According to r2SCAN on r2SCAN+rVV10 geometries, reacted BCl3 (split into CH3BCl2 (with CH3 from the slab, with no bond to the surface) and Cl (on Si)) on a-SiO2 with 2.1 OSiMe3/nm² and 2.1 OH/nm² (adsorption density 0.69 nm⁻²) (remark: one small patch, and a learned potential made the glass; the surface is metastable, as it has a lower form; other products may be lower) has an adsorption-induced vacuum level shift ΔE_vac (relative to the surface without adsorbate) of 0.23 eV.
At the r2SCAN on r2SCAN+rVV10 geometries level, reacted CF3COOH (split into C2F3O2 (on Hf) and H (on O)) on bare monoclinic HfO2(-111) (coverage 0.76 per nm²) (remark: other products may be lower) shows an adsorption-induced vacuum level shift ΔE_vac (relative to the surface without adsorbate) of 0.15 eV.